Calculated properties

According to DD-PBE0 on HSE06 geometries, a nearest-neighbor Zr_Hf–Zr_Hf pair in baddeleyite-type hafnia (charge -1, spin 1/2, about C1 symmetry, nucleus: Hf with 7 O at 2.05 to 2.24 Å, 3.43 Å from the atom with the most spin) has a spin-up minus spin-down electron count in the atom's Voronoi cell of 0.020 electrons.